ordered In0.2Ga0.2Al0.6Sb in R3m, R3m order with 7% unlike pairs
functional: DFT (PBEsol)
energy relative to the R3m order with 14% unlike pairs: 0.236 meV/atom